crystal  case  theory  remark  thermochemical threshold Eth(0 K) [eV]
dissociative (e,2e) reaction of gas-phase GaCl(OH) leading to neutral Ga(OH) and the Cl⁺ ion  -  ωB97M-V//ωB97X-D3(BJ)  not checked against measurements  15.06
gas-phase dissociative ionization e⁻ + HfMeCl2 → HfCl2⁺ + CH3 + 2 e⁻  -  PBE0-D3(BJ)//ωB97X-D3(BJ)  not checked against measurements  10.59
the gas-phase dissociative ionization e⁻ + PHCl → PH + Cl⁺ + 2 e⁻  -  B2GP-PLYP-D3(BJ)//ωB97X-D3(BJ)  not checked against measurements  16.13
the gas-phase dissociative ionization e⁻ + Fe(CO)4 → Fe(CO)3⁺ + CO + 2 e⁻  -  ωB97M-V//ωB97X-D3(BJ)  not checked against measurements; unsure, as CCSD(T) disagrees; a ground state's spin is unsure  7.89
the gas-phase dissociative ionization e⁻ + P(NCO)3 → P(NCO)2 + NCO⁺ + 2 e⁻  -  r²SCAN-D4//ωB97X-D3(BJ)  not checked against measurements  15.19
gas-phase dissociative electron attachment e⁻ + Si(O)MeCl → Si(O)Me + Cl⁻  -  r²SCAN-D4//ωB97X-D3(BJ)  not checked against measurements  0.93
gas-phase dissociative electron attachment e⁻ + Ta(NtBu)H3 → TaH3 + NtBu⁻  -  ωB97M-V//ωB97X-D3(BJ)  not checked against measurements  6.23
Cl⁻ production by DEA to gas-phase TaCl₃I with TaCl₂I as the neutral fragment  -  PBE0-D3(BJ)//ωB97X-D3(BJ)  not checked against measurements; a ground state's spin is unsure  0.92
gas-phase dissociative electron attachment e⁻ + GeMe2 → GeMe + CH3⁻  -  r²SCAN-D4//ωB97X-D3(BJ)  not checked against measurements; a structure keeps a stray imaginary mode  2.66
the gas-phase dissociative ionization e⁻ + BrF3 → BrF2 + F⁺ + 2 e⁻  -  PBE0-D3(BJ)//ωB97X-D3(BJ)  not checked against measurements  19.68
dissociative (e,2e) reaction of gas-phase HfCl(OH) leading to neutral Hf(OH) and the Cl⁺ ion  -  r²SCAN-D4//ωB97X-D3(BJ)  not checked against measurements; the spin-orbit correction may lower a closed shell slightly too much  18.30
the gas-phase dissociative ionization e⁻ + GeCl2(NEtMe) → GeCl2 + NEtMe⁺ (rearranged) + 2 e⁻  -  ωB97M-V//ωB97X-D3(BJ)  not checked against measurements  6.32
reaction RhCl(CO)₃(g) + e⁻ → Rh(CO)₃⁺(g) + Cl(g) + 2e⁻  -  r²SCAN-D4//ωB97X-D3(BJ)  not checked against measurements  11.37
gas-phase dissociative ionization e⁻ + MoCpCl(CO)3 → MoCl(CO)3 + Cp⁺ + 2 e⁻  -  B2GP-PLYP-D3(BJ)//ωB97X-D3(BJ)  not checked against measurements  11.84
gas-phase dissociative electron attachment e⁻ + Mo(NtBu)2H → Mo(NtBu)H + NtBu⁻  -  ωB97M-V//ωB97X-D3(BJ)  not checked against measurements; the double hybrid and the other functionals disagree  4.39
gas-phase dissociative ionization e⁻ + AlMe2(SiCl3) → AlMe(SiCl3)⁺ + CH3 + 2 e⁻  -  B2GP-PLYP-D3(BJ)//ωB97X-D3(BJ)  not checked against measurements  9.99
gas-phase dissociative electron attachment e⁻ + RhMe(CO)2 → Rh(CO)2 + CH3⁻  -  r²SCAN-D4//ωB97X-D3(BJ)  not checked against measurements  2.32
gas-phase ion-pair dissociation e⁻ + InBr₃(C₂H₄) → InBr₂(C₂H₄)⁺ + Br⁻ + e⁻  -  CCSD(T)//ωB97X-D3(BJ)  not checked against measurements  7.12
dissociative (e,2e) reaction of gas-phase SnHF leading to neutral SnH and the F⁺ ion  -  B2GP-PLYP-D3(BJ)//ωB97X-D3(BJ)  not checked against measurements  22.28
the gas-phase dissociative electron attachment e⁻ + ClF2 → ClF + F⁻  -  PBE0-D3(BJ)//ωB97X-D3(BJ)  not checked against measurements  -2.26
gas-phase ion-pair formation e⁻ + EtOH → CH3CHOH⁺ + H⁻ + e⁻  parent molecule: ethanol  PBE0-D3(BJ)//ωB97X-D3(BJ)  not checked against measurements  9.98
the gas-phase dissociative ionization e⁻ + SnCl3(acac) → SnCl3 + acac⁺ (rearranged) + 2 e⁻  acac: acetylacetonato  B2GP-PLYP-D3(BJ)//ωB97X-D3(BJ)  not checked against measurements  11.53
gas-phase ion-pair formation e⁻ + ZnCpEt → ZnCp⁻ + C2H5⁺ + e⁻  -  r²SCAN-D4//ωB97X-D3(BJ)  not checked against measurements  9.15
gas-phase dissociative electron attachment e⁻ + BMe(NH2)2 → B(NH2)2⁻ + CH3  -  r²SCAN-D4//ωB97X-D3(BJ)  not checked against measurements  4.24
gas-phase dissociative electron attachment e⁻ + AlCpH → AlH + Cp⁻  -  r²SCAN-D4//ωB97X-D3(BJ)  not checked against measurements  0.70
CF₃⁻ + As DEA channel of gaseous As(CF₃)  -  r²SCAN-D4//ωB97X-D3(BJ)  not checked against measurements  0.78
gas-phase dissociative electron attachment e⁻ + SiH3Me → SiH3⁻ + CH3  -  PBE0-D3(BJ)//ωB97X-D3(BJ)  not checked against measurements  2.32
gas-phase dissociative ionization e⁻ + SeMe(SH) → Se(SH)⁺ + CH3 + 2 e⁻  -  PBE0-D3(BJ)//ωB97X-D3(BJ)  not checked against measurements; a ground state's spin is unsure  11.40
the gas-phase dissociative ionization e⁻ + WH6 → WH5⁺ (rearranged) + H + 2 e⁻  -  B2GP-PLYP-D3(BJ)//ωB97X-D3(BJ)  not checked against measurements  11.22
gas-phase dissociative ionization e⁻ + Sn(OMe)4 → Sn(OMe)3 + OCH3⁺ (rearranged) + 2 e⁻  -  B2GP-PLYP-D3(BJ)//ωB97X-D3(BJ)  not checked against measurements  10.28
ionizing electron–V(NH₂)₃ collision producing V(NH₂)₂ + NH₂⁺ + 2e in the gas phase  -  PBE0-D3(BJ)//ωB97X-D3(BJ)  not checked against measurements  14.44
gas-phase dissociative electron attachment e⁻ + Cu(OH)(Me-amd) → Cu(OH) + Me-amd⁻  Me-amd: N,N'-dimethylacetamidinato  r²SCAN-D4//ωB97X-D3(BJ)  not checked against measurements  1.39